Q: What does r2SCAN give for the barium cobalt osmium oxide Ba2CoOsO6 in #139 (remark: not the ground state; doubtful)?
A: The volume is 13.0 Å³/atom.